Calculations on BeHg3S4 [I-42m] (ε_biax = -1% in the (001) plane) with GGA-PBEsol yield a volume of 21.7 Å³/atom. Calculations on Cd4SSe3 [Pm] (+1.6% biaxial strain in the (001) plane) with r²SCAN (remark: without LO-TO splitting) yield a highest zone-center phonon of 255 cm-1.